Computed values

According to r2SCAN meta-GGA, Co4Ni5 [I4/mmm] has a magnetization M of 1.22 Bohr magnetons per atom.

At the r2SCAN meta-GGA level, CaMgO<sub>10</sub>V<sub>4</sub> [Amm2] shows a magnetization M of 0.25 Bohr magnetons per atom.

At the DFT (PBEsol) level, FH<sub>7</sub>O<sub>2</sub>V<sub>4</sub> [P1] shows a magnetization M of 0.57 Bohr magnetons per atom.

According to DFT (PBEsol), FeGaRhRu(110) [F-43m] (6.3 Å thick film) has a magnetization M of 0.91 Bohr magnetons per atom.

At the PBEsol+SOC level, FeMnTa<sub>2</sub> [P4/mmm] shows a magnetization M of 0.20 Bohr magnetons per atom.

According to r2SCAN meta-GGA, Fe<sub>4</sub>Mo [I4/m] (remark: doubtful) has a magnetization M of 1.79 Bohr magnetons per atom.

At the r2SCAN meta-GGA level, BaCa<sub>2</sub>Fe<sub>2</sub>O<sub>9</sub>Ru [P3m1] shows a magnetization M of 0.76 Bohr magnetons per atom.

According to SOGGA, Co<sub>3</sub>Fe<sub>4</sub>Ni<sub>2</sub>Pt(110) [P4mm] (8.0 Å thick film) has a magnetization M of 1.82 Bohr magnetons per atom.

According to r²SCAN+D3(BJ), a sheet of HgIrCl6 [C2] (1 layer) has a magnetization M of 0.12 Bohr magnetons per atom.

At the r2SCAN meta-GGA level, CoIrRu<sub>2</sub>(11-20) [P-6m2] (6.7 Å thick film) shows a magnetization M of 0.86 Bohr magnetons per atom.

At the MS-PBEl level, Cl<sub>6</sub>MnRh [C2] shows a magnetization M of 0.50 Bohr magnetons per atom.

At the DFT (PBEsol) level, a thin film exposing the (100) face of Hg<sub>5</sub>Mn<sub>2</sub> (with a thickness of about 10 Å) shows a magnetization M of 1.11 Bohr magnetons per atom.

At the DFT-LDA level, Ca<sub>2</sub>CoO<sub>6</sub>W [Fm-3m] shows a magnetization M of 0.29 Bohr magnetons per atom.

At the HISS level, BCCoLa [P4/nmm] (remark: doubtful: the cells may be in different spin or electronic states, so their differences needn't come from the stated change) shows a magnetization M of 0.30 Bohr magnetons per atom.

According to DFT (PBEsol), O<sub>7</sub>V<sub>2</sub>Y<sub>2</sub> [C2/m] has a magnetization M of 0.18 Bohr magnetons per atom.

At the DFT-LDA level, Cl<sub>3</sub>KMn [P4/mbm] (remark: not the ground state) shows a magnetization M of 1.00 Bohr magnetons per atom.

According to r2SCAN meta-GGA, a (100) film of CrCo5 (about 7 Å thick ({110} on the underlying cubic axes)) (remark: doubtful) has a magnetization M of 0.92 Bohr magnetons per atom.

According to r2SCAN meta-GGA, Co<sub>2</sub>P<sub>2</sub>Y(100) [P4/nmm] (3.9 Å thick film) (remark: doubtful) has a magnetization M of 0.27 Bohr magnetons per atom.

According to HSE06 hybrid DFT, CoCu<sub>2</sub>Ni(11-20) [P-6m2] (4.9 Å thick film) (remark: doubtful: the cells may be in different spin or electronic states, so their differences needn't come from the stated change) has a magnetization M of 0.72 Bohr magnetons per atom.

According to DFT (PBEsol), Co<sub>2</sub>Cu<sub>5</sub>(001) [C2/m] (7.6 Å thick film) has a magnetization M of 0.51 Bohr magnetons per atom.

According to DFT (PBEsol), AsCeORu(100) [P4/nmm] (6.1 Å thick film) has a magnetization M of 0.13 Bohr magnetons per atom.

At the DFT (PBEsol) level, the (100) surface of CrB [Cmcm] (7.2 Å film) shows a magnetization M of 0.16 Bohr magnetons per atom.

At the WC level, chi-Co<sub>3</sub>W shows a magnetization M of 0.15 Bohr magnetons per atom.

At the DFT (PBEsol) level, Rh3Co4 [R-3m] shows a magnetization M of 1.15 Bohr magnetons per atom.